Formula; Space group; System; Method; Remark; Result
In-Sn-Bi compound In5Sn2Bi5; C2/m; -; RPBE; relaxed again to a volume 9% larger than its try's; "DFT-RPBE CO adsorption energy 0.00 eV; DFT-RPBE COOH adsorption energy 0.32 eV; DFT-RPBE adsorption energy of CO relative to that of COOH -0.32 eV"
Ni-Rh-Be compound NiRhBe2; Fm-3m; (1 1 0) facet, slab: large; RPBE; -; DFT-RPBE CO adsorption energy -1.577 eV
titanium niobium sulfide TiNb4S8; P6_3/mmc; (0001) facet; RPBE; -; DFT-RPBE CO adsorption energy -0.97 eV
La-Rh compound LaRh3; R-3m; (0001) facet; RPBE; -; DFT-RPBE CO adsorption energy -2.204 eV
NiGe2; Cmce; -; RPBE; -; "DFT-RPBE CO adsorption energy -1.03 eV; DFT-RPBE COOH adsorption energy -0.17 eV; DFT-RPBE adsorption energy of CO relative to that of COOH -0.86 eV"
Ni-Nb-Sn compound Ni2NbSn; Fm-3m; (1 1 0) facet; RPBE; -; DFT-RPBE CO adsorption energy -1.55 eV
Zr-Ir-Al compound ZrIrAl; Amm2; (1 0 0) facet; RPBE; -; DFT-RPBE CO adsorption energy -1.561 eV
Pt-Au-Sn compound PtAu2Sn4; C2/m; (2 0 -1) facet; RPBE; relaxed again to a volume 8% larger than its try's; "DFT-RPBE CO adsorption energy -0.01 eV; DFT-RPBE COOH adsorption energy -0.10 eV; DFT-RPBE adsorption energy of CO relative to that of COOH 0.08 eV"
zincblende Sn0.5Ge0.5(1 0 0) surface; -; -; RPBE; -; "DFT-RPBE CO adsorption energy -0.40 eV; DFT-RPBE COOH adsorption energy -0.48 eV; DFT-RPBE adsorption energy of CO relative to that of COOH 0.08 eV"
Zr-Pd-Ga compound Zr4PdGa; I422; (0 0 1) facet; RPBE; -; DFT-RPBE CO adsorption energy -2.56 eV
tsumoite (BiTe); -; (0001) facet; RPBE; -; "DFT-RPBE CO adsorption energy 0.00 eV; DFT-RPBE COOH adsorption energy 1.27 eV; DFT-RPBE adsorption energy of CO relative to that of COOH -1.28 eV"
W-Mo compound W8Mo; I4/mmm; -; RPBE; -; DFT-RPBE CO adsorption energy -1.612 eV